{"formula": "dissociation of aqueous [Au(C3H3O4)(H2O)3]²⁺ into [Au(C3H3O4)(OH)(H2O)2]⁺ and H⁺", "case": "ligand, in any protonation state: malonate", "xc": "ωB97M-V/SMD//B3LYP-D4 with 12 explicit outer waters plus a DLPNO-CCSD(T) correction found without them", "remark": "the same calculation in ωB97M-V/SMD missed its lab check; the method's mean absolute error on like measurements is 1.9 log units; a species may have a lower form", "pK_a at 25 °C": -4.8}
{"formula": "[Ge(C2H4NO2)2(OH)2](aq) + H2O ⇌ [Ge(C2H4NO2)2(OH)3]⁻(aq) + H⁺(aq)", "case": "ligand, in any protonation state: glycinate", "xc": "LC-ωPBE-D3(BJ)/SMD//B3LYP-D4 with no outer waters and a literature proton hydration energy", "remark": "the same calculation in ωB97M-V/SMD missed its lab check; the method's mean absolute error on like measurements is 4.1 log units", "pK_a at 25 °C": 15.3}